{"compound": "amorphous InGaZnO4 with 6.9 OH per nm²", "system": "O atom (in CH4AlO; bonded to H and Al; accepting an H bond from O) of the adsorbed product of the step O-AlMe2* + H2O → O-AlMe(OH)* + CH4 (earlier: AlMe3 monomer binds at O-H and loses Me as CH4), coverage 0.86 per nm²", "method": "PBEsol ΔSCF on r2SCAN+rVV10 geometries", "remark": "not checked against measurements; one small patch, and a learned potential made the glass; the surface is metastable, as it has a lower form; the product may have lower forms", "core-level O 1s binding-energy shift (relative to O bonded to 2 H in gaseous H2O) [eV]": -4.27}